## La$_3$Sc intermetallic [No. 44]
PET-OMat-S (machine-learned potential) results
enthalpy of formation: 0.1 eV per atom

## Ti$_4$MoW$_3$C$_4$N$_4$ [No. 156]
MACE-MPA-0 (machine-learned potential) results
average volume per atom: 10 A^3/atom

## Al4AsP3 [P-43m]
PBEsol results
H$_V$ (empirical estimate): 6.694 GPa
longitudinal wave velocity of the polycrystalline aggregate: 7.228 km/s
transverse elastic wave velocity in the polycrystal: 4.034 km/s
Θ$_D$ (elastic): 484.6 K

## LiMnVO$_4$ (lithium manganese vanadium oxide) [No. 63], $\mathrm{N_{O}}$ (4-fold site), 6.25% N substitution
r2SCAN results
remark: not the ground state
total spin magnetic moment of the cell: 19 Bohr magnetons
largest atomic spin magnetic moment: 3.998 Bohr magnetons

## YFeNiSi2 [I-4m2]
PBEsol results
enthalpy of formation: -0.8 eV per atom

## rhombohedral NiSe(11$\bar{2}$0) slab, 14.8 Å thin film
PBEsol results
average DOS within approximately ±0.2 eV of the Fermi level: 0.502 states/eV per atom

## HfZrN2 [P4/mmm], neutral N vacancy (next to 4 Hf and 2 Zr), under +1% of biaxial strain in the (001) plane, 32-atom cell
PBE results
average DOS within approximately ±0.4 eV of the Fermi level: 0.333 states/eV per atom

## PtCoO$_2$ delafossite(11$\bar{2}$0) slab, 7.0 Å thin film
PBEsol results
E$_{surf}$: 1.9 J m-2

## MoFeAl intermetallic [No. 107], (100) surface plane, 7.1 Å thin film
RPBE results
remark: doubtful
average DOS within approximately ±0.2 eV of the Fermi level: 0.948 states/eV per atom

## Na$_2$Au$_2$TeSe(010) slab [No. 38], 7.0 Å thin film
PBE results
mean distance to the closest neighbouring atom: 2.685 angstrom
z$_{max}$ − z$_{min}$ of the slab's atomic positions: 5.318 angstrom
shortest interatomic distance: 2.470 angstrom

## HfZrSi$_2$O$_8$ [No. 119]
SCAN results
enthalpy of formation: -3.5 eV per atom

## GeCSi$_4$ [No. 20]
PET-OMAD-S (machine-learned potential) results
average volume per atom: 16 A^3/atom